Simulation summary

Calculations on Ta on Si's site at the C core of the 30° Shockley partial in SiC in F-43m (Burgers vector 1/6⟨112⟩, line along ⟨110⟩, glide plane (111), core structure: glide set, with its core atoms paired along the line, one defect per 12.3 Å of line) with HSE06 on r2SCAN geometries (remark: the same calculation in r2SCAN missed its lab check in Si) yield a binding energy to the dislocation in charge state +1 (positive = attractive) of 0.95 eV. With r2SCAN, we obtain for Be substituting for Si at an undissociated 60° dislocation in Si in Fd-3m (Burgers vector 1/2⟨110⟩, line along ⟨110⟩, glide plane (111), core structure: glide set, with a 5/7 ring and its core atoms paired along the line, one defect per 15.4 Å of line) (remark: this method missed its lab check) a defect–dislocation interaction energy, attraction counted as positive, Fermi energy 0.21 eV above the valence band edge of 1.16 eV and a defect–dislocation interaction energy, attraction counted as positive, Fermi energy 0.34 eV above the valence band edge of 0.97 eV. Calculations on Te_As at the As core of the perfect 60° dislocation in GaAs (gallium arsenide) in F-43m (Burgers vector 1/2⟨110⟩, line along ⟨110⟩, glide plane (111), core structure: glide set, with a 5/7 ring and a single period, one defect per 16.0 Å of line) with dielectric-dependent r2SCAN hybrid on r2SCAN geometries (remark: the same calculation in r2SCAN missed its lab check in Si; includes the potential of a charged line, which depends on the cell) yield a binding energy to the dislocation in charge state +1 (positive = attractive) of 0.37 eV.